At the HSE level, La2PdCu3Al4 in P-4m2 shows an electronic density of states near the Fermi level (within about 0.4 eV) of 0.549 states/eV per atom.

At the HSE level, RbSnTe2S in P-1 (remark: doubtful: the cells may differ in a second way, such as a distortion that only some of them made, so their differences needn't come from the stated change) shows a theoretical smallest direct gap of 1.964 eV.

According to r²SCAN+D3(BJ)-ATM, Ac2SiBr2 in P-3m1 has an E_f of -1.73 eV per atom.

According to PET-OMat-S (machine-learned potential), the (110) surface plane of TiV5 in C2/m (slab thickness = 7.3 Å) has an E_surf of 2.29 J m⁻².

At the r²SCAN level, BaMnCO3F2 in P63/m shows a largest local spin magnetic moment μ_spin of 4.310 μB.

At the r²SCAN level, Zn substituting for Ti in Ti3AlC in Pm-3m (1 in 24) shows an electronic density of states near the Fermi level (within about 0.4 eV) of 0.617 states/eV per atom.

At the r²SCAN level, a neutral arsenic vacancy (VAs) in BaGeAs2O8 in C2/m (36-atom supercell, referenced to the pure elements) (remark: doubtful: two programs disagree under PBEsol) shows a formation energy of 9.40 eV.

At the PBEsol+D3(BJ) level, neutral tellurium on the zinc site (TeZn) (site 2 of 3) in Mg3Zn3S2Te4 in Cm (36-atom supercell, referenced to the pure elements) (remark: doubtful: it includes the strain energy of another functional's geometry) shows a formation energy of 2.18 eV.